r²SCAN run on Sc₃Zr₄Ti in Pmm2 finished: bulk modulus B_0 = 78 GPa
r²SCAN run on Y2O2(SO4) in C2/c finished: energy separation ΔE to the next valence band = 0.00 eV
r²SCAN run on La₂Ge₂Si in C2/m finished: ε_2^inter(3 eV) = 14, ε_2^inter(5 eV) = 9.0
r²SCAN+rVV10 run on CsTlIBr in R3m finished: mean atomic volume = 44.5 Å^3/atom
r²SCAN+rVV10 run on C₅H₄CuNS in C2/c finished: average Bader volume of N = 13.6 Å3, average Bader volume of H = 6.0 Å3, average Bader volume of Cu = 14.2 Å3, average Bader volume of C = 10.8 Å3, average Bader volume of S = 22.4 Å3
r²SCAN+rVV10 shifted to the HSE06 gap run on Fr2AgCl7 in I4/mmm finished: calculated energy difference ΔE (absorption onset minus band gap) = 0.08 eV, optical absorption edge at 10 μm⁻¹ (direct transitions only) = 1.85 eV, maximum theoretical PV efficiency for a 0.5-micrometer-thick absorber (direct absorption only) = 25.8 %
r²SCAN run on M-fergusonite SmNbO₄ finished: average Bader volume of Sm = 14.5 Å3, average Bader volume of Nb = 9.7 Å3, average Bader volume of O = 13.3 Å3
r²SCAN run on Nb4RhC2 in Cmcm finished: shortest Nb–C distance = 2.18 angstrom, shortest Nb–Rh distance = 2.57 angstrom